Calculated properties

- AlB2-type hafnium diboride (space group P6/mmm), substitutional Cd impurity at the Hf site, on 1 of 8 sublattice sites: HSE DOS within ~0.4 eV of E_F 0.107 states/eV per atom
- Pt2Pd8Sn (space group C2/m), (001) surface, 11.9 Å film: r²SCAN surface formation energy 2.01 J m⁻²
- Al2ZnCu4Sc (space group P4/mmm): r²SCAN-L DOS within ~0.4 eV of E_F 0.378 states/eV per atom
- Al2AuAgO4 (space group C2/m): SevenNet-l3i5 (machine-learned potential) bulk modulus B 162 GPa